When TeO2 (Aea2) is calculated with rVV10, the lowest zone-center optical phonon frequency (negative if imaginary) is -51.24 cm^-1.
When Y4Au3Li (P4/mmm) (-1.2% biaxial strain parallel to (001)) is calculated with PET-OMat-S (machine-learned potential), the lowest zone-center optical phonon frequency (negative if imaginary) is 35.49 cm^-1.
When SiSSe (C2/m) (at 2 GPa) is calculated with DFT-LDA (remark: doubtful: it relaxed to a cell whose proportions differ from the given one's by over 8%), the lowest zone-center optical phonon frequency (negative if imaginary) is 78.99 cm^-1.
When Al2B3As3Sb2 (Imm2) (external pressure of 8 GPa) is calculated with MACE-MPA-0 (machine-learned potential), the lowest zone-center optical phonon frequency (negative if imaginary) is 37.66 cm^-1.